First-principles data

GGA-PBEsol gives Hf2PdSi2 (space group Immm) a frequency of the lowest Γ-point optical mode (negative values denote imaginary frequencies) of 116.6 cm⁻¹.